Computed values

r²SCAN+rVV10//rev-vdW-DF2 gives the surface step SiClCH₃* → CH₃* + SiCl* on silicon/titanium-terminated C54-TiSi₂(131), cell axes a < b < c (remark: not checked against measurements) a ΔE of reaction with adsorbates at infinite separation of -0.02 eV.
DFT-HSE06 predicts that a nearest-neighbor F_O–C_Si pair in alpha-quartz silicon(IV) oxide (P3₂21, #154) (net spin 1 μB at charge 0 and 0 μB at charge -1, in a metastable form at charge -1) (remark: it has rearranged away from the named sites; such energies were too low in their lab check) has a vertical defect-to-conduction-band transition energy, initial charge -1 of 3.31 eV and a vertical emission energy for recombination of a valence band hole with the defect in charge state -1 of 4.51 eV.
LAK on r²SCAN geometries predicts that an In atom (bonded to 5 O and 1 H; to 5 O without the defect; 2.10 Å from the defect) at two interstitial H from a split H2 (charge 0; as one H on metal and a hydroxyl; the metals nearest to either H are Zn at 1.7 Å, In at 2.1 Å, Zn at 2.5 Å, Zn at 2.5 Å and In at 2.7 Å) in amorphous InGaZnO4 (cooled at 270 K/ps) (remark: such values missed their lab check, which had only other elements; a learned potential made the glass) has a ¹¹⁵In quadrupolar coupling constant C_Q of 193 MHz.
LC-ωPBE-D3(BJ)/SMD//B3LYP-D4 predicts that the aqueous cleavage of the Si-O bond of SiF3-OSiF3 (a cluster model of SiO2) by H3PO4 (3 further explicit waters, etchant at 1 mol/L, associative path) (remark: this method missed its lab check) has a Gibbs free energy of the product complex relative to the separated reactants at 25 °C of 14.8 kJ mol⁻¹.